DFT results

compound; symmetry; system; functional; remark; result
α-GaPO4; -; uniaxial [11-20] strain of -1%; PET-OMAD-S (machine-learned potential); -; "E_strained − E_unstrained 0.229 meV per atom; uniaxial tensile stress (negative in compression) -0.538 GPa"
Zr2VW3; Cmmm; -; SevenNet-0 (machine-learned potential); without LO-TO splitting; maximum zone-center phonon frequency (no LO-TO splitting) 296 cm-1
Al3PAs2; Imm2; +2% uniaxial strain along [010]; DFT-PBEsol; -; "frequency of the lowest Γ-point optical mode (negative values denote imaginary frequencies) 93.71 cm-1; average electronic part of the relative permittivity 9.158; mean long-wavelength refractive index 3.026"
glaserite-type K3NaSe2O8; -; uniaxial [1-100] strain of -3%; SCAN; -; m_e* 0.56 mₑ
MgCdZn2Te4; Pm; under biaxial strain of -2.25% in the (001) plane, other dimensions fixed; PBE+D3; -; hole effective mass (harmonic mean over directions) 0.249 mₑ
rhombohedral AgBiSe2; -; -0.8% equibiaxial strain in (10-10); DFT-PBE; -; "E_strained − E_unstrained 0.892 meV per atom; average in-plane stress (σ_xx + σ_yy)/2 (tensile > 0) -0.649 GPa"
InGaAlP3; Cm; ε = +1% along [010], all other strain components zero; GFN1-xTB (tight binding); -; "E_strained − E_unstrained 0.845 meV per atom; uniaxial tensile stress (negative in compression) 1.189 GPa"
Be2PI; P3m1; -; PBE+D3(BJ); without LO-TO splitting; maximum zone-center phonon frequency (no LO-TO splitting) 687 cm-1
K2OsCl5Br; I4mm; -; DFT-HSE06; -; calculated electronic band gap 0.0 eV
Y2InGaO6; R3; at 16 GPa; PBE0@PBE; -; calculated electronic band gap 5.6 eV
WCoNi2; F-43m; -; vdW-DF-C09; -; "density of states within about 0.2 eV of the Fermi energy 1.118 states/eV per atom; average v_F 2.032 10⁵ m/s"
Pb2TiTaO6; P4/mmm; -; DFT-r2SCAN; -; formation energy from the elements -2.5 eV/atom